Computed values

* IrMoSb4C6O6F26 (P1): r2SCAN+rVV10 formation energy per atom -1.93 eV/atom
* Be2Sn2As3P(100) surface (C2): r2SCAN surface formation energy 0.92 J m⁻²
* Ba2MnTe3 (Pnma): r2SCAN+rVV10 net magnetic moment μ 0.00 μB/atom
* cubic NiP2 (Pa-3): r2SCAN G-modulus 120 GPa, Young's modulus 287 GPa
* Co5Pt2 (C2/m): r2SCAN G-modulus 82 GPa, Young's modulus 219 GPa
* Ca3Bi2Ge3O12 (Ia-3d): HSE06 net magnetic moment μ 0.00 μB/atom
* CrGeO4 (I41md): r2SCAN+U net magnetic moment μ 0.33 μB/atom
* InAlO3 (R-3): r2SCAN bulk modulus B0 210 GPa
* Cu16Zn7SnSi8S32 (Cm): r2SCANh volume 18.2 Å^3/atom
* BaLu2Te4(100) surface (Pnma): r2SCAN+rVV10 surface formation energy 0.57 J m⁻²
* ThPdSi (I41md): r2SCAN formation energy per atom -0.98 eV/atom
* ZrNi2Rh (Cmcm), (041) surface: r2SCAN surface formation energy 2.31 J m⁻²